DFT results

## 4H-silicon carbide, Fe_C center, off-center Fe_C at the k site of the 4H polytype, +2 charge state with 2 unpaired electrons
GGA-PBEsol results
remark: from a small supercell, whose images affect the defect strongly; rough, as it relaxed to another structure than r2SCAN's; that move may be an artifact of one k-point; sensitive to a small gap between the defect's levels
k_stretch(Fe–C) for the 2 nearest C neighbouring Fe or its starting site: 5.5 eV/Å²
k_stretch(Fe–C) for the 3rd closest C to Fe among those adjacent to it or to its initial site: 6.5 eV/Å²
k_stretch(Fe–Si) for the 2 nearest Si neighbouring Fe or its starting site: 12.2 eV/Å²
k_stretch(Fe–Si) for the 3rd closest Si to Fe among those adjacent to it or to its initial site: 10.0 eV/Å²
radial force constant for the 4th shortest Fe–Si contact (counting Si atoms neighbouring Fe or its unrelaxed site): 4.2 eV/Å²
radial force constant for the 5th shortest Fe–Si contact (counting Si atoms neighbouring Fe or its unrelaxed site): -1.6 eV/Å²